{"compound": "MoP", "space_group": "P-6m2", "system": "interstitial Li", "method": "r²SCAN", "remark": "not checked against measurements", "solution energy of Li relative to bulk Li [eV]": 1.82}
{"compound": "dimolybdenum carbide (Mo₂C)", "space_group": "Pbcn", "system": "Y substituting for Mo (YMo), chemical-potential range limited by precipitation of the pure elements or by vacancies forming spontaneously, without other compounds as competing phases", "method": "PBEsol on r2SCAN geometries", "remark": "not checked against measurements", "heat of solution of bulk yttrium at the Mo-rich limit [eV]": 0.71, "heat of solution of bulk yttrium at the C-rich limit [eV]": 0.41}
{"compound": "IrAl", "space_group": "Pm-3m", "system": "Co on Ir's site", "method": "RPBE on r2SCAN geometries", "remark": "not checked against measurements; may not be converged with the cell's size", "defect formation energy of dissolved Co, chemical potentials fixed by bulk Co and bulk Ir [eV]": 0.48}
{"compound": "ScAl", "space_group": "Pm3̄m", "system": "Ir substituting for Sc (IrSc), chemical-potential range limited by precipitation of the pure elements or by vacancies forming spontaneously, without other compounds as competing phases", "method": "optB86b-vdW on r2SCAN geometries", "remark": "not checked against measurements; may not be converged with the cell's size", "heat of solution of bulk iridium at the Sc-rich limit [eV]": -0.07, "heat of solution of bulk iridium at the Al-rich limit [eV]": -1.02}
{"compound": "molybdenum mononitride (MoN)", "space_group": "Pnma", "system": "Li substituting for Mo (LiMo)", "method": "optB86b-vdW on r2SCAN geometries", "remark": "not checked against measurements; the perfect host can distort, which makes this less sure", "defect formation energy of dissolved Li, chemical potentials fixed by bulk Li and bulk Mo [eV]": -0.77}
{"compound": "Ru₂Al₃", "space_group": "I4/mmm", "system": "vanadium substituting for Al, most stable of the symmetry-inequivalent sites", "method": "PBEsol on r2SCAN geometries", "remark": "not checked against measurements", "defect formation energy of dissolved V, chemical potentials fixed by bulk V and bulk Al [eV]": 0.48}
{"compound": "TiAlN₂", "space_group": "I4₁/amd", "system": "Fe substituting for N (FeN), ordered alloy", "method": "optB86b-vdW on r2SCAN geometries", "remark": "not checked against measurements", "solution energy of Fe relative to bulk Fe and N₂ [eV]": 7.79}
{"compound": "niobium trialuminide (NbAl₃)", "space_group": "I4/mmm", "system": "Cl at an interstitial site (Clᵢ), Cl at its most stable position, relative to Cl₂ gas", "method": "RPBE on rescaled r2SCAN geometries", "remark": "not checked against measurements", "solution energy without ZPE correction [eV]": 5.15, "energy of solution corrected for zero-point vibrations using r2SCAN frequencies [eV]": 5.19}
{"compound": "IrO2", "space_group": "P42/mnm", "system": "Sn on O's site, rich limits set by the pure elements or spontaneous vacancies, ignoring other compounds", "method": "r²SCAN", "remark": "not checked against measurements", "heat of solution of bulk tin at the Ir-rich limit [eV]": 4.84, "heat of solution of bulk tin at the O-rich limit [eV]": 6.27}
{"compound": "excess W atom in non-crystalline Zr₂Al₂O₇", "system": "charge +2, Fermi level at the gap centre, ⟨lowest-energy site⟩ averaged over the simulation cells", "method": "DD-PBE0 on r2SCAN geometries", "remark": "not checked against measurements; a learned potential made the glass", "solution energy referenced to the isolated W atom [eV]": -5.45}
{"compound": "an extra Sb atom in organosilicate glass (SiCOH) with one methyl group to three Si", "system": "charge +2, Fermi level at mid-gap, mean over cells' lowest sites", "method": "HSE06 on r2SCAN geometries", "remark": "not checked against measurements; the glass is a bond-switching model", "solution energy referenced to the isolated Sb atom [eV]": 2.55}
{"compound": "elemental silver (Ag)", "space_group": "Fm3̄m", "system": "Li substitutional (LiAg)", "method": "optB86b-vdW on r2SCAN geometries", "remark": "not checked against measurements", "solution energy of Li relative to bulk Li [eV]": -0.53}
{"compound": "molybdenum disilicide (MoSi₂)", "space_group": "I4/mmm", "system": "Cl at an interstitial site (Clᵢ), ground-state site, Cl source: HCl, by-product: H₂", "method": "r2SCAN+rVV10 on rescaled r2SCAN geometries", "remark": "not checked against measurements", "solution energy without ZPE correction [eV]": 9.09, "energy of solution corrected for zero-point vibrations using r2SCAN frequencies [eV]": 9.11}
{"compound": "Nb₄N₃", "space_group": "I4/mmm", "system": "bound O–vacancy pair, with the vacancy on the Nb site,, the lowest of the inequivalent Nb sites, O next to 5 Nb, host N displaced off the lattice sites, including the vacancy's formation, O taken from H2O with release of H2, removed Nb referred to the pure element", "method": "r2SCAN+rVV10 on rescaled r2SCAN geometries", "remark": "not checked against measurements", "solution energy without ZPE correction [eV]": 0.11, "energy of solution corrected for zero-point vibrations using r2SCAN frequencies [eV]": -0.12}
{"compound": "Ta₅N₆", "space_group": "P6₃/mcm", "system": "F at an interstitial site (Fᵢ), most favorable position, F surrounded by 6 N and 2 Ta atoms, with respect to F in gaseous F₂", "method": "RPBE on rescaled r2SCAN geometries", "remark": "not checked against measurements; the real crystal is probably full of vacancies, unlike this ideal one", "solution energy without ZPE correction [eV]": 0.40, "energy of solution corrected for zero-point vibrations using r2SCAN frequencies [eV]": 0.44}
{"compound": "cobalt monosilicide (CoSi)", "space_group": "P2₁3", "system": "bound S–vacancy pair, with the vacancy on the Si site,, S coordinated by 7 Co and 6 Si, vacancy formation energy included, S from H₂S releasing H₂, removed Si referenced to elemental Si", "method": "r²SCAN", "remark": "not checked against measurements", "solution energy without ZPE correction [eV]": 2.55, "E_sol (with ZPE) [eV]": 2.47}
{"compound": "amorphous phase of CaMgSi₂O₆", "system": "one N2 molecule, lowest-energy site in one cell, centered 2.09 Å from the nearest atom of the pristine glass, shortest contact N–O 2.60 Å", "method": "rev-vdW-DF2 on r2SCAN+rVV10 geometries", "remark": "not checked against measurements; a learned potential made the glass; bonds of the glass change", "E_sol (vs. free gas, < 0 if bound) [eV]": 0.86}
{"compound": "tantalum diboride (TaB₂)", "space_group": "P6/mmm", "system": "Zn at an interstitial site (Znᵢ)", "method": "RPBE on r2SCAN geometries", "remark": "not checked against measurements; it pushes an atom of B off its site", "solution energy of Zn relative to bulk Zn [eV]": 7.30}
{"compound": "cobalt (Co)", "space_group": "Fm3̄m", "system": "vacancy-trapped sulfur, FM, S with 12 Co neighbors, vacancy formation energy included, S chemical potential from H₂S/H₂", "method": "RPBE", "remark": "not checked against measurements", "solution energy without ZPE correction [eV]": 1.23}
{"compound": "excess Hf atom in non-crystalline Si₃N₄", "system": "charge +1, Fermi level at the gap centre, ⟨lowest-energy site⟩ averaged over the simulation cells", "method": "DD-PBE0 on r2SCAN geometries", "remark": "not checked against measurements; a learned potential made the glass; the guest binds to a flaw of the glass in some cells; charge or spin leaves the guest in some cells", "solution energy referenced to the isolated Hf atom [eV]": -6.15}
{"compound": "Nb2N", "space_group": "P-31m", "system": "interstitial Li", "method": "PBEsol on r2SCAN geometries", "remark": "not checked against measurements", "solution energy of Li relative to bulk Li [eV]": 3.65}
{"compound": "excess P atom in non-crystalline TiSi", "system": "initially placed in the largest voids and relaxed, averaged over sites", "method": "r²SCAN", "remark": "not checked against measurements; a learned potential made the glass", "solution energy referenced to bulk P [eV]": -0.40}
{"compound": "niobium disilicide (NbSi₂)", "space_group": "P6₂22", "system": "Re substituting for Nb (ReNb), chemical-potential range limited by precipitation of the pure elements or by vacancies forming spontaneously, without other compounds as competing phases", "method": "r²SCAN", "remark": "not checked against measurements", "heat of solution of bulk rhenium at the Nb-rich limit [eV]": 0.91, "heat of solution of bulk rhenium at the Si-rich limit [eV]": -0.70}
{"compound": "purple gold (AuAl₂)", "space_group": "Fm3̄m", "system": "Sb substituting for Au (SbAu)", "method": "RPBE on r2SCAN geometries", "remark": "not checked against measurements", "defect formation energy of dissolved Sb, chemical potentials fixed by bulk Sb and bulk Au [eV]": 2.14}